First-principles data

When a neutral Zn-on-Hg antisite in HgZnS2 in R3m (28-atom cell) is calculated with r2SCANh, the computed maximum bandgap in the neighbourhood of the Fermi energy is 1.525 eV and the computed occupied-unoccupied gap is 1.525 eV.

When HfTi5C3 in C2/m is calculated with r2SCAN meta-GGA, the a is 9.698 angstrom, the b lattice parameter is 7.074 angstrom and the lattice constant c is 7.972 angstrom.